K2ZnBr3Cl (#11) by r²SCAN+rVV10 → electron density-of-states effective mass 0.41 m₀, effective DOS N<sub>c</sub> (T = 300 K) 6.5e+18 per cm³, spacing of the two lowest CBs 1.21 eV, m<sub>h</sub> 1.1 m₀, density-of-states mass m<sub>d</sub>* for holes 3.4 m₀, effective density of states at the valence band edge at 300 K 1.6e+20 per cm³
Co<sub>3</sub>PaB<sub>4</sub>O<sub>12</sub> (C2, monoclinic) by r²SCAN+U → electron density-of-states effective mass 21 m₀, effective DOS N<sub>c</sub> (T = 300 K) 2.3e+21 per cm³, energy offset of the next same-spin conduction band 0.15 eV, m<sub>h</sub> 7.3 m₀, density-of-states mass m<sub>d</sub>* for holes 7.3 m₀, effective density of states at the valence band edge at 300 K 5e+20 per cm³